| formula | symmetry | system | theory | result | expt. |
|---|---|---|---|---|---|
| Ga2BiAs | I-42d | - | r2SCAN+rVV10 | ρ 6.60 g/cc; atomization energy per atom 3.10 eV per atom; total density of states (TDOS) at EF 0.00 per eV per atom | - |
| DyNi3As2 | C2/m | - | r²SCAN | ρ 9.25 g/cc; energy relative to the most stable decomposition products 4 meV/atom; total density of states (TDOS) at EF 0.48 per eV per atom | - |
| Sc4HfN4 (scandium hafnium nitride) | R-3m, rhombohedral | - | GGA-PBEsol | ρ 6.04 g/cc; energy relative to the most stable decomposition products 23 meV/atom; total density of states (TDOS) at EF 0.34 per eV per atom | - |
| Fe64AgSi63 (iron silver silicide) | Pm-3m, cubic | - | GGA-PBEsol | ρ 6.91 g/cc; energy relative to the most stable decomposition products 21 meV/atom; total density of states (TDOS) at EF 0.12 per eV per atom | - |
| ScMn6Si6 (scandium manganese silicide) | P6/mmm, hexagonal | - | r²SCAN | ρ 5.35 g/cc; energy relative to the most stable decomposition products 2 meV/atom; atomization energy per atom 4.38 eV per atom; total density of states (TDOS) at EF 0.21 per eV per atom | - |
| intermetallic ThAu2In | Fm-3m, cubic | - | r²SCAN | ρ 13.49 g/cc; energy relative to the most stable decomposition products -40 meV/atom; atomization energy per atom 4.49 eV per atom; total density of states (TDOS) at EF 0.48 per eV per atom | - |
| Ca2SnO4 | Pbam | - | r²SCAN | ρ 4.79 g/cc; energy relative to the most stable decomposition products -28 meV/atom; atomization energy per atom 5.40 eV per atom | - |
| Gd3Si2O8Br | Ima2, orthorhombic | - | r²SCAN | ρ 6.16 g/cc; energy relative to the most stable decomposition products 0 meV/atom; atomization energy per atom 6.63 eV per atom | - |
| SrB2S4 | R-3, rhombohedral | - | r2SCAN+rVV10 | ρ 2.57 g/cc; energy relative to the most stable decomposition products 32 meV/atom; atomization energy per atom 4.92 eV per atom | - |
| CaLa2Bi2 | P4/mbm | - | r²SCAN | ρ 7.12 g/cc; energy relative to the most stable decomposition products 9 meV/atom; atomization energy per atom 3.98 eV per atom; total density of states (TDOS) at EF 0.29 per eV per atom | - |
| ThTaN3 (thorium tantalum nitride) | Pnma, orthorhombic | - | r²SCAN | ρ 11.54 g/cc; energy relative to the most stable decomposition products -174 meV/atom; atomization energy per atom 7.36 eV per atom | - |
| CoCN2 (cobalt cyanamide) | P6_3/mmc, hexagonal | - | r²SCAN | ρ 4.04 g/cc; energy relative to the most stable decomposition products 109 meV/atom; atomization energy per atom 5.38 eV per atom | - |
| pyrite-type PtBi2 | Pa-3 | - | r2SCAN+rVV10 | ρ 13.34 g/cc; energy relative to the most stable decomposition products 7 meV/atom; atomization energy per atom 4.01 eV per atom; total density of states (TDOS) at EF 0.27 per eV per atom | density 13.526 g/cm³ (pyrite, 298 K) |
| Ga2Se5 (gallium selenide) | C2/m, monoclinic | - | r2SCAN+rVV10 | ρ 5.10 g/cc; energy relative to the most stable decomposition products 33 meV/atom; atomization energy per atom 3.26 eV per atom | - |
| intermetallic Sr2Pt5Cu5 | Pmmm, orthorhombic | - | r²SCAN | ρ 11.94 g/cc; energy relative to the most stable decomposition products -4 meV/atom; atomization energy per atom 4.82 eV per atom; total density of states (TDOS) at EF 0.34 per eV per atom | - |
| Tl8PbSnTe6 | I4/m | - | r2SCAN+rVV10 | ρ 8.84 g/cc; energy relative to the most stable decomposition products 0 meV/atom; atomization energy per atom 2.89 eV per atom | - |
| Mg2GeO4 (magnesium orthogermanate) | Imma, orthorhombic | - | r²SCAN | ρ 4.29 g/cc; atomization energy per atom 5.23 eV per atom | Mg2GeO4 (olivine, Pnma): density 4.018 g/cm³ (298 K) |
| intermetallic Sc6Fe2In | Immm, orthorhombic | - | r²SCAN | ρ 4.36 g/cc; energy relative to the most stable decomposition products 56 meV/atom; atomization energy per atom 4.16 eV per atom; total density of states (TDOS) at EF 0.82 per eV per atom | - |
| scheelite-type strontium molybdate(VI) | I4_1/a, tetragonal | - | r2SCAN+U | ρ 4.69 g/cc; energy relative to the most stable decomposition products -251 meV/atom | density 4.662 g/cm³ (298 K) |
| Hf16Mo16(CN)C31 | R3m, rhombohedral | treated as non-magnetic | r²SCAN | ρ 10.73 g/cc; atomization energy per atom 7.24 eV per atom; total density of states (TDOS) at EF 0.099 per eV per atom | - |
| intermetallic Ni5Pd7 | C2/m, monoclinic | - | r²SCAN | ρ 10.72 g/cc; energy relative to the most stable decomposition products 32 meV/atom; atomization energy per atom 4.32 eV per atom; total density of states (TDOS) at EF 0.79 per eV per atom | - |
| wurtzite-derived Zn2PN3 | - | - | r²SCAN | ρ 5.39 g/cc; energy relative to the most stable decomposition products -202 meV/atom; atomization energy per atom 3.98 eV per atom | - |
| Ba2ScPt7As3 (barium scandium platinum arsenide) | I-4m2, tetragonal | - | r²SCAN | ρ 12.30 g/cc; energy relative to the most stable decomposition products 31 meV/atom; atomization energy per atom 5.29 eV per atom; total density of states (TDOS) at EF 0.38 per eV per atom | - |
| MnBe2Si (manganese beryllium silicide) | I-4m2, tetragonal | - | r²SCAN | ρ 4.30 g/cc; energy relative to the most stable decomposition products -44 meV/atom; atomization energy per atom 4.12 eV per atom; total density of states (TDOS) at EF 0.16 per eV per atom | - |